DFT results

Calculations on splitting of CH2CH* into co-products CH2* and CH* on the (0001) face of cobalt with harmonic transition-state theory on optB88-vdW//rev-vdW-DF2 (remark: the same calculation in rev-vdW-DF2 missed its lab check on barriers) yield a base-10 logarithm of the forward reaction rate constant in s⁻¹ at 200 °C of 4.6, a base-10 logarithm of the forward reaction rate constant in s⁻¹ at 300 °C of 6.1, a base-10 logarithm of the forward reaction rate constant in s⁻¹ at 400 °C of 7.2 and a log10 of the reverse reaction rate per site in s⁻¹ at unit coverages and 300 °C of 6.2.

Calculations on a zinc-for-gallium substitution (Zn_Ga) in alpha-Ga2O3 (defect charge of -1) with DFT (PBEsol) yield a radial distance R of the 3 nearest O atoms from Zn of 1.98 angstrom, a Zn–O stretching force constant for the 3 nearest O neighbors of 5.5 eV/Å², a Zn–O distance (4th to 6th nearest O atoms) of 2.22 angstrom and a k_stretch(Zn–O) for the 4th–6th nearest O of 0.5 eV/Å².

With CCSD(T)//ωB97X-D3(BJ), we obtain for the ionizing collision of an electron with a free SnH3Cl molecule producing SnH2Cl + H⁺ + 2e (remark: not checked against measurements) a 0 K thermochemical limit for the reaction of 16.77 eV.

Calculations on aqueous-phase Al–O bond breaking by the HF2⁻ anion in aluminum silicate modeled by the Al(OH)2(H2O)-OSi(OH)3 cluster (with 3 extra explicit water molecules and 1 M etchant, route where the new group first attaches to the metal) with ωB97M-V/C-PCM//B3LYP-D4 (remark: this method missed its lab check; includes the metal's uptake of water; the metal may hold too few waters; forms with a further bridge, which can be much lower, were left out) yield a ΔG of the reactant complex vs. separated reactants (25 °C) of -9.9 kJ/mol, a ΔG_TS1 referenced to the separate reactants (Al–F bond making and H transfer, T = 25 °C) of 0.9 kJ/mol, a relative free energy ΔG of IM1 at 25 °C (bond still intact, new ligand other than water at the metal centre, separated reactants taken as zero) of -55.8 kJ/mol, a Gibbs energy at 25 °C of the second transition state, where the aluminum–fluorine bond forms, referenced to infinitely separated reactants of -31.1 kJ/mol, a free energy of intermediate 2, with the bond unbroken and a new non-aqua ligand on the metal centre, relative to the isolated reactants at 25 °C of -96.3 kJ/mol and a TS3 Gibbs energy vs. free reactants (3 H transfers, 25 °C) of -29.6 kJ/mol.

With HSE06-D3(BJ)//r2SCAN+rVV10, we obtain for bis(ethylcyclopentadienyl)ruthenium adsorbed on a full inhibitor layer of CF3COOH (bound by CF3COOH + NH2* → C2O2F3* + NH3; 3.4 per nm²) on amorphous Si3N4 with surface densities of 4.3 NH2 and 4.3 NH per nm² (cell footprint 1.16 nm²) (remark: not checked against measurements; one patch of a glass that a learned potential made; the slab has a lower form) an adsorption energy of the intact molecule, negative when bound of -0.58 eV.

Calculations on Mg/Hf co-substituted wurtzite AlN with cation-site fractions of 16.7% Mg and 16.7% Hf ((0001) epitaxial film, +3% biaxial strain, alloy modeled by one Al32Mg8Hf8N48 SQS) with DFT (r2SCAN) (remark: the same calculation in r2SCAN+rVV10 missed its lab check) yield a kt2 (electromechanical coupling) of 37.0 %.

With optB88-vdW//rev-vdW-DF2, we obtain for atomic F on C-precovered Mo(110) (8.9 C/nm²) (1.12 nm² of surface per periodic cell) (remark: the same calculation in rev-vdW-DF2 missed its lab check on clean surfaces; the surface itself rearranges; the layer rearranges into a lower form than its reference; the layer has a lower arrangement that the search missed; may include a further rebuilding of the surface) a binding energy to the surface (negative if bound) of -5.85 eV and a ΔE_ads relative to the clean surface (positive = weaker adsorption) of -0.68 eV.

Calculations on polar orthorhombic (Pca21) Hf0.5Zr0.5O2 with Mn on 9.38% of the cation sites and compensating vacancies on 4.69% of the O sites (zero external stress, one Zr15Hf14Mn3O61 SQS supercell, one domain, index 1 for the long axis and 3 for the polar axis, pointing along P relative to fluorite) with DFT (r2SCAN) (remark: not checked against measurements) yield a piezoelectric tensor component e33 of -0.94 C m⁻², a piezoelectric tensor component e31 of -0.49 C m⁻², a piezoelectric tensor component e32 of -1.16 C m⁻², a piezoelectric tensor component e15 of 0.06 C m⁻² and a piezoelectric tensor component e24 of 0.77 C m⁻².